Computed values

Task: estimate the HSE06 hybrid DFT result for MoAg3 (space group #47) (remark: without LO-TO splitting).
Answer: highest zone-center phonon 202 cm⁻¹

Task: estimate the SevenNet-l3i5 (machine-learned potential) result for HfZr2C3 (space group #156) (-1.6% biaxial strain in the (0001) plane) (remark: without LO-TO splitting).
Answer: highest zone-center phonon 574 cm⁻¹